Simulation summary

Formula & Symmetry & Theory & Remark & Magnetization M [μB per atom] \\
\hline
Cs3Ti8O16 & Cm & DFT-r2SCAN & the magnetic order is undecided & 0.04 \\
Ba2 La1 O6 Re1 & I4/m, #87 & DFT-r2SCAN & - & 0.00 \\
O1 Zr3 & R$\bar{3}$c, #167 & DFT-r2SCAN & - & 0.00 \\
ordered In$_{0.5}$Al$_{0.5}$As & R3m, #160 & DFT-r2SCAN & - & 0.00 \\
ordered BeTe$_{0.5}$Se$_{0.5}$ & Cmmm, #65 & r2SCAN+rVV10 & - & 0.00 \\
Co2RuO6 & R-3 & r2SCAN+rVV10 & the magnetic order is undecided & 0.00 \\
AgCu2TaTe2S2 & I-4m2 & DFT-r2SCAN & - & 0.00 \\
Ge1 Hf3 Si5 & Cmcm, #63 & DFT-PBEsol & - & 0.00 \\
Ag1 Au1 Ge1 Ra1 S4 & P2$_1$, #4 & DFT-r2SCAN & - & 0.00 \\
TiFeNi4Al2 & P4/mmm & DFT-r2SCAN & - & 0.00 \\
Gd1 I4 Na1 & P2/m, #10 & DFT-HSE06 & - & 0.00 \\
K6MnSe4 & P63mc & r2SCAN+rVV10 & - & 0.00 \\
C4 Sc3 Ti3 & C2/m, #12 & DFT-r2SCAN & - & 0.00 \\
C2 Ti2 Zr1 & R$\bar{3}$m, #166 & DFT-r2SCAN & - & 0.00 \\
perovskite barium zirconium trisulfide & - & r2SCAN+rVV10 & - & 0.00 \\
Al2 B3 La3 O12 & Ia$\bar{3}$d, #230 & DFT-r2SCAN & - & 0.00 \\
BaNiC2 & P4/mmm & r2SCAN+rVV10 & - & 0.00 \\
Al3 Li1 Mg1 O12 Si2 Ti1 & P2$_1$, #4 & DFT-r2SCAN & - & 0.00 \\
As1 Co1 O4 & P3$_1$21, #152 & r2SCAN+U & - & 0.00 \\
O2 Rb1 Sb1 & P3$_1$21, #152 & DFT-r2SCAN & - & 0.00 \\
As2 Fe1 Mn1 Si2 & C2/m, #12 & DFT-r2SCAN & - & 0.00 \\
Cs1 Pt4 Si4 & I422, #97 & DFT-r2SCAN & - & 0.00 \\
Be2 O12 Si5 & C2, #5 & DFT-r2SCAN & - & 0.00 \\
FeNi2Zn & P4/mmm & DFT-r2SCAN & - & 1.03 \\